Computed values

Within DFT (r2SCAN), ScTiGa2 in P4/mmm is found to have a ratio of absorption cross-section to particle volume for a small sphere suspended in water at wavelengths of 400 to 700 nm of 14 μm²/μm³ and a ratio of absorption cross-section to particle volume for a small sphere suspended in water at wavelengths of 700 to 1350 nm of 5.4 μm²/μm³. Within DFT (r2SCAN), CaZn2Ge2 in P4/nmm is found to have a ratio of absorption cross-section to particle volume for a small sphere suspended in water at wavelengths of 400 to 700 nm of 10 μm²/μm³ and a ratio of absorption cross-section to particle volume for a small sphere suspended in water at wavelengths of 700 to 1350 nm of 6.7 μm²/μm³.